Simulation summary

When Ti substituting for Ni at the Σ5 (210)[001] symmetric tilt grain boundary in NiAl with the CsCl structure (solute swapped for a Ni atom 0.3 Å from the plane of the boundary, one per 0.73 nm² of boundary area) is calculated with r2SCAN (remark: not checked against measurements), the solute segregation energy, referenced to a substitutional site in bulk NiAl (negative values favour segregation) is -1.09 eV.

We ran PBEsol on Ti substituting for Ni at the coincidence interface of NiAl(110) with bcc Ta(110) (one solute atom per 0.70 nm², matched at 2:3 surface cells, rotated by 0°, Ta strained by 0.1% and 0.1%) (remark: not checked against measurements; an idealized interface, with no sites tried inside the Ta) and found that its lowest segregation energy, referenced to a substitutional site in bulk NiAl (negative values favour segregation) is -0.98 eV.